Compound & Symmetry & Case & Method & Average volume per atom [Å^3/atom] \\
\hline
zirconium tin telluride ZrSnTe$_{4}$ & No. 36 & +2.25% uniaxial strain along [010] & r2SCAN+D3(BJ) & 32.4 \\
pyrochlore Lu$_{2}$V$_{2}$O$_{7}$ & - & - & DFT-PBEsol & 10.9 \\
Cu-Mg compound Cu$_{3}$Mg & No. 221 & - & r2SCAN-L & 13.1 \\
Ti$_{3}$SiB & No. 63 & at 4 GPa & HSEsol & 13.4 \\